Computed values

formula	case	method	remark	core-level W 4f7/2 binding energy (from the Fermi level, calibrated to one measured line) [eV]	core-level W 4f7/2 binding-energy shift (relative to the substrate's own line) [eV]	initial-state part of the W 4f7/2 shift (relative to the substrate's own line) [eV]	final-state (screening) part of the W 4f7/2 shift (relative to the substrate's own line) [eV]
uncovered (110) face of tungsten	surface W atom (bonded to 10 W, and to Al of the adsorbate; level with the adsorbate-free surface's top heavy atom; one of 3 alike) beside reacted AlEt3 (split into C2H5Al (on W) and 2 × C2H5 (on W)), coverage 0.88 per nm²	r2SCAN ΔSCF on r2SCAN+rVV10 geometries	its lab check passed, but had no case like this; other products may be lower	30.96	-0.43	-0.30	-0.13